1. BaLa5Al2N2 (P4/mmm): DFT (r2SCAN) formation energy -0.8 eV per atom
2. Ca3ZnO (Pm-3m): DFT (r2SCAN) formation energy -1.3 eV per atom